Calculated properties

formula & symmetry & case & theory & remark & result & experimental value \\
\hline
CsKLa$_{2}$Th$_{2}$Ti$_{2}$O$_{12}$ & Pmma, no. 51 & - & r2SCAN meta-GGA & - & shear modulus of elasticity 37 GPa; elastic modulus 94 GPa & - \\
Au3TaTe4 & P-43m & interstitial H & the study of a defect in HSE06 (with r2SCAN+rVV10's lattice and size correction) & - & E$_{C}$ − E$_{D}$ (HSE06) 1.51 eV; acceptor transition level of the defect above the valence band maximum (HSE06) 0.26 eV; HSE06 energy separation between the deepest defect level and the nearest band edge 0.26 eV; E$_{f}$(H_i⁺, E$_{F}$ = E$_{VBM}$) from HSE06 referenced to H$_{2}$(g) 1.69 eV & - \\
CaGeSCl & P$\bar{3}$m1, no. 164 & - & QSGW & - & calculated VBM–CBM gap 1.26 eV & - \\
Ni(NO$_{3}$)$_{2}$ (nickel(II) nitrate) & P$\bar{1}$, no. 2 & - & r2SCAN+U+rVV10 & - & bulk modulus 27 GPa & - \\
TaVNiPt$_{5}$ & P4/mmm, no. 123 & - & r2SCAN meta-GGA & - & formation energy from the elements -0.55 eV per atom & - \\
YMgInS$_{4}$(110) & P4$_{1}$22, no. 91 & - & r2SCAN+rVV10 & may be polar & specific surface energy 0.88 J/m2 & - \\
Mg6VMn3Fe5H30 & P1 & - & r2SCAN meta-GGA & - & shear modulus of elasticity 59 GPa; elastic modulus 142 GPa & - \\
PuCl$_{5}$ & C2/c, no. 15 & - & r2SCAN+rVV10 & - & ρ 4.11 g/cm3; formation energy with respect to competing phases 104 meV atom⁻¹; cohesive energy E$_{c}$ 3.43 eV per atom & - \\
Ac$_{6}$AsS$_{5}$ & P4/mmm, no. 123 & - & r2SCAN meta-GGA & - & formation energy from the elements -2.21 eV per atom & - \\
Mg$_{9}$W$_{12}$(OH)$_{2}$S$_{24}$Br$_{16}$ & P3, no. 143 & P dopant on a S site ($\mathrm{P_{S}}$) & the study of a defect (r2SCAN+rVV10, against HSE06's band edges) & - & energy of formation of the defect with the Fermi energy at the gap centre, in the growth limit that favours it 2.55 eV & - \\
SrTa$_{2}$N$_{4}$ & Cmcm, no. 63 & - & r2SCAN+rVV10 & - & ρ 9.64 g/cm3; formation energy with respect to competing phases -24 meV atom⁻¹; cohesive energy E$_{c}$ 6.75 eV per atom & - \\
Li$_{3}$Zr$_{2}$Ir$_{4}$Te$_{12}$ & Pm, no. 6 & - & r2SCAN+rVV10 & - & shear modulus of elasticity 31 GPa; elastic modulus 77 GPa & - \\
LaBiO$_{3}$ & C2/m, no. 12 & element: O, temperature: 1200, vacancies: 2 & PET-MAD corrected by r2SCAN+U, by classical dynamics & - & log₁₀ of the oxygen self-diffusion coefficient (or its upper limit) from molecular dynamics with a DFT-corrected interatomic potential at 1200 K with 2% of O sites vacant -5.71 cm²/s; log σ$_{ion}$ (or upper bound) for O at T = 1200 K and 2% O-site vacancy concentration -0.12 log₁₀ of S/cm; activation energy for O diffusion with 2% O vacancies from MD with a DFT-corrected potential 0.73 eV & - \\
Sc$_{3}$ThZrCN$_{4}$ & Cm, no. 8 & - & r2SCAN meta-GGA & - & shear modulus of elasticity 123 GPa; elastic modulus 303 GPa & - \\
Sc$_{4}$V$_{6}$C$_{9}$(10$\bar{2}$) & C2/m, no. 12 & - & r2SCAN meta-GGA & - & specific surface energy 1.61 J/m2 & - \\
GeS & I4/m & - & HSE06 hybrid DFT & - & calculated VBM–CBM gap 0.84 eV & GeS (orthorhombic, Pnma): band gap = 1.8 eV \\